First-principles data

* surface reaction CN(a) → C(a) + N(a) on the Cu(111) facet: harmonic transition-state theory on optB88-vdW//rev-vdW-DF2 (remark: the same calculation in rev-vdW-DF2 missed its lab check on barriers; the surface itself rearranges; a lower minimum than the products' lies just after the saddle) common logarithm of the rate constant of the back reaction in s⁻¹ per site, at 300 °C and unit coverages 8.9
* I atom transfer from adsorbed SiBr3I to the Si-terminated (112) surface of tetragonal WSi2, leaving SiBr3*: harmonic transition-state theory on optB88-vdW//rev-vdW-DF2 (remark: the same calculation in rev-vdW-DF2 missed its lab check on barriers) common logarithm of the rate constant of the back reaction in s⁻¹ per site, at 300 °C and unit coverages -0.7, log₁₀ of the surface reaction probability per collision from the gas phase at 300 °C 0.0
* decomposition of surface-bound SiH3OC(CH3)(CHC(CH3)(O)) to adsorbed acetylacetonate and adsorbed SiH3 on molybdenum (111), acac: acetylacetonate: harmonic transition-state theory on r2SCAN+rVV10//rev-vdW-DF2 (remark: the same calculation in rev-vdW-DF2 missed its lab check on barriers; it probably has a faster way to split; only an estimate, as no saddle converged) common logarithm of the rate constant of the back reaction in s⁻¹ per site, at 300 °C and unit coverages -5.1, log₁₀ of the surface reaction probability per collision from the gas phase at 300 °C 0.0
* cyclo[CH2CH2CH2CHCH]* → cyclo[CH2CH2CHCHCH]* + H* on Al/Sc-terminated Al3Sc(111): harmonic transition-state theory on RPBE//rev-vdW-DF2 common logarithm of the rate constant of the back reaction in s⁻¹ per site, at 300 °C and unit coverages 8.1, log₁₀ of the surface reaction probability per collision from the gas phase at 300 °C -11.7
* the reaction Si2H6* → 2 SiH3* on Rh(111) precovered with 4.0 Cl per nm², 1.01 nm² cell: harmonic transition-state theory on RPBE//rev-vdW-DF2 (remark: an adsorbed state may be short-lived; the path may rise further; only an estimate, as no saddle converged; further bonds break past the saddle) common logarithm of the rate constant of the back reaction in s⁻¹ per site, at 300 °C and unit coverages -10.8
* the reaction Si2H6* + Cl* → SiH3SiH2* + HCl* on Si-terminated hexagonal MoSi2(10-11): harmonic transition-state theory on r2SCAN+rVV10//rev-vdW-DF2 (remark: the same calculation in rev-vdW-DF2 missed its lab check on barriers; a bond is so stretched that an adsorbate may be little more than its pieces) common logarithm of the rate constant of the back reaction in s⁻¹ per site, at 300 °C and unit coverages 0.5
* reaction HCl* + O* → OH* + Cl* on Al-terminated θ-CuAl2(001) precovered with 13.7 O per nm², slab cell with a surface area of 1.46 nm²: harmonic transition-state theory on rev-vdW-DF2 (remark: this method missed its lab check on clean surfaces' barriers; the surface itself rearranges; the layer rearranges into a lower form than its reference; the layer has a lower arrangement that the search missed; the layer rearranges into a higher form than its reference, and a lower one may exist; may include a further rebuilding of the surface; the path may rise further; only an estimate, as no saddle converged; may be too fast, as any rise to the separated fragments isn't counted) common logarithm of the rate constant of the back reaction in s⁻¹ per site, at 300 °C and unit coverages -8.5
* conversion of adsorbed MoO(NH3) to adsorbed Mo(NH2)(OH) on Mo/N-terminated β-Mo2N(001): harmonic transition-state theory on r2SCAN+rVV10//rev-vdW-DF2 (remark: the same calculation in rev-vdW-DF2 missed its lab check on barriers; the program warned about an electronic state) log10 of the reverse rate constant in s⁻¹ at 300 °C -0.4
* Ti(CH3)(NH3)Cl3* dissociation into Ti(CH3)Cl3* and NH3* on the N/Ti-terminated TiN(100) surface: harmonic transition-state theory on rev-vdW-DF2 (remark: this method missed its lab check on barriers; a lower minimum than the products' lies just after the saddle; only an estimate, as no saddle converged) common logarithm of the rate constant of the back reaction in s⁻¹ per site, at 300 °C and unit coverages 8.1
* reaction Ru(CH2CHCH2)2(cod)* + O* → Ru(CH2CHCH2)(CH2CCH2)(cod)* + OH* on Ru(0001), cod: 1,5-cyclooctadiene: harmonic transition-state theory on r2SCAN+rVV10//rev-vdW-DF2 (remark: the same calculation in rev-vdW-DF2 missed its lab check on barriers; a bond is so stretched that an adsorbate may be little more than its pieces) common logarithm of the rate constant of the back reaction in s⁻¹ per site, at 300 °C and unit coverages -14.6
* the reaction AlH2Cl* → AlHCl* + H* on Al-terminated γ-TiAl(110): harmonic transition-state theory on r2SCAN+rVV10//rev-vdW-DF2 (remark: the same calculation in rev-vdW-DF2 missed its lab check on barriers; the slab's lower magnetic state isn't used) common logarithm of the rate constant of the back reaction in s⁻¹ per site, at 300 °C and unit coverages 8.7, log₁₀ of the surface reaction probability per collision from the gas phase at 300 °C 0.0
* the reaction TaCl* + H* → Ta* + HCl* on Al-terminated Al3Ta(110): harmonic transition-state theory on optB88-vdW//rev-vdW-DF2 (remark: the same calculation in rev-vdW-DF2 missed its lab check on barriers) common logarithm of the rate constant of the back reaction in s⁻¹ per site, at 300 °C and unit coverages 12.1
* elementary step TiI4* + * → TiI3* + I* on C54-TiSi2(111) with Si termination: harmonic transition-state theory on RPBE//rev-vdW-DF2 (remark: the saddle has no imaginary mode on a rigid slab; the saddle is mainly another motion than the bond's breaking) common logarithm of the rate constant of the back reaction in s⁻¹ per site, at 300 °C and unit coverages 5.7, log₁₀ of the surface reaction probability per collision from the gas phase at 300 °C -7.6
* bond-breaking step that turns adsorbed SiCl3I into adsorbed SiCl2I plus chlorine adatom on Ni/Si-terminated NiSi(111): harmonic transition-state theory on RPBE//rev-vdW-DF2 common logarithm of the rate constant of the back reaction in s⁻¹ per site, at 300 °C and unit coverages -6.2, log₁₀ of the surface reaction probability per collision from the gas phase at 300 °C -13.8
* the reaction SiH2OC(CF3)(CHC(CF3)(O))* → hfac* + SiH2* on Ir(211), hfac: hexafluoroacetylacetonate: harmonic transition-state theory on RPBE//rev-vdW-DF2 common logarithm of the rate constant of the back reaction in s⁻¹ per site, at 300 °C and unit coverages -0.7
* Ta(CO)2* → Ta(CO)* + CO* on Si-terminated TaSi2(10-12): harmonic transition-state theory on optB88-vdW//rev-vdW-DF2 (remark: the same calculation in rev-vdW-DF2 missed its lab check on barriers; the surface itself rearranges; the barrier may be too low, as DFT didn't follow the whole path) common logarithm of the rate constant of the back reaction in s⁻¹ per site, at 300 °C and unit coverages 7.3